HSE06 run on YVO4 (I41/amd), +2% biaxial strain in the (100) plane finished: calculated band gap Eg = 4.50 eV [measured: unstrained YVO4 (I41/amd): optical gap 4.0 eV (absorption edge, approximate)]
LDA run on spinel magnesium cobaltite finished: calculated band gap Eg = 0.72 eV